Simulation summary

1. monoclinic Mo₃S₄Te₂ in Cm: vdW-DF2 E_form -0.6 eV per atom
2. Y2Ni2Cu3 in C2/m, (100) surface, 13.2 Å film: HISS DOS near E_F (about ±0.2 eV) 0.327 states/eV per atom